Computed values

MS-B86bl gives Co$_{2}$LuY in Pm (remark: doubtful: it includes the strain energy of another functional's geometry) an energy of mixing from YCo and LuCo in the Cmcm structure of 2.709 meV/atom.